Computed values

With GGA-PBE, we obtain for the C_N defect (site 4 of 4) in ZnMgSi₂N₄ (P2₁) (x_C = 12.5%) an a-axis lattice constant of 5.301 Å, a cell parameter along the b axis of 5.142 Å, a c-axis length of 6.418 Å, an average distance from the dopant site to its 2 nearest neighbors of 1.825 Å and a ΔV/V (per-atom volumes) of 2.171 %. Calculations on Ti2TaMoSe8 (Pmm2) with rev-vdW-DF2 yield an a-axis lattice constant of 3.426 Å, a cell parameter along the b axis of 12.71 Å and a c-axis length of 5.943 Å.